Simulation summary

| formula | space group | method | result |
|---|---|---|---|
| Ag3F | P21/m | DFT-r2SCAN | calculated electronic band gap 0.00 eV |
| Y2NiPtSi4 | Amm2 | DFT-r2SCAN | elastic stiffness C44 74.1 GPa; elastic stiffness C55 76.2 GPa; elastic stiffness C66 65.9 GPa |
| La2Cu3Au | Fmmm | DFT-r2SCAN | bulk elastic modulus 77 GPa |
| MnCu4 | I4/m | DFT-r2SCAN | mean imaginary part of the interband dielectric function from 800 to 2500 nm 10 |